First-principles data

## VCuTl2Se4 in Fddd, (012) slab
r2SCAN+rVV10 results
surface formation energy: 0.27 J m-2

## Pt3AgF18 in R-3
r²SCAN results
atomic volume: 19.1 A^3/atom